- β-MoGe2 (space group I4/mmm): DFT-PBEsol D_calc 9.00 g/cm³, DOS at EF 0.21 per eV per atom [measured: density 8.91 g/cm³ (β, MoSi2 type, calculated from X-ray cell)]
- La2CuFeO6 (space group No. 87): r2SCAN+U D_calc 6.97 g/cm³, ΔE vs. competing phases 6 meV/atom
- silver bismuth sulfide (AgBiS2) (space group No. 166): DFT-r2SCAN D_calc 7.11 g/cm³, ΔE vs. competing phases 10 meV/atom, atomisation energy per atom 3.08 eV per atom [measured: AgBiS2 (matildite, P-3m1): density 6.9 g/cm³]
- KIBrCl (space group No. 12): r2SCAN+rVV10 D_calc 3.31 g/cm³, ΔE vs. competing phases 34 meV/atom, atomisation energy per atom 2.44 eV per atom
- SrSc3P3 (space group No. 51): DFT-r2SCAN D_calc 3.26 g/cm³, ΔE vs. competing phases 70 meV/atom, atomisation energy per atom 4.83 eV per atom, DOS at EF 0.52 per eV per atom
- Rb2TaSbO6 (space group No. 225): DFT-r2SCAN D_calc 7.27 g/cm³, ΔE vs. competing phases 58 meV/atom, atomisation energy per atom 5.14 eV per atom
- NaNbBr8 (space group No. 2), no spin: optB86b-vdW D_calc 3.78 g/cm³
- CuAlP4 (space group No. 76): DFT-r2SCAN D_calc 3.13 g/cm³, ΔE vs. competing phases 19 meV/atom, atomisation energy per atom 3.84 eV per atom
- MoTcAl2Si2 (space group No. 99): DFT-r2SCAN D_calc 6.08 g/cm³, atomisation energy per atom 5.23 eV per atom, DOS at EF 0.481 per eV per atom
- tin sesquioxide (Sn2O3) (space group No. 160): DFT-r2SCAN D_calc 6.82 g/cm³, atomisation energy per atom 4.51 eV per atom
- LaFe12B6 (space group No. 166): DFT-r2SCAN D_calc 7.13 g/cm³, ΔE vs. competing phases 78 meV/atom, atomisation energy per atom 5.27 eV per atom, DOS at EF 0.61 per eV per atom
- Ta2BS2 (space group No. 166): r2SCAN+rVV10 D_calc 8.88 g/cm³, ΔE vs. competing phases 55 meV/atom, atomisation energy per atom 6.90 eV per atom, DOS at EF 0.26 per eV per atom
- scandium monotelluride (ScTe) (space group No. 194): DFT-r2SCAN D_calc 5.64 g/cm³, ΔE vs. competing phases 19 meV/atom, atomisation energy per atom 4.47 eV per atom, DOS at EF 0.59 per eV per atom [measured: ScTe (hexagonal, P63/mmc): density 5.65 g/cm³ (298 K)]
- AgBrF (space group No. 123): optB86b-vdW D_calc 5.48 g/cm³, ΔE vs. competing phases 32 meV/atom, DOS at EF 0.42 per eV per atom
- ordered Mg0.75Zn0.25Te (space group No. 121): DFT-r2SCAN D_calc 4.15 g/cm³, ΔE vs. competing phases 12 meV/atom, atomisation energy per atom 2.89 eV per atom
- DyPt2Be3 (space group No. 191): DFT-r2SCAN D_calc 11.33 g/cm³, DOS at EF 0.308 per eV per atom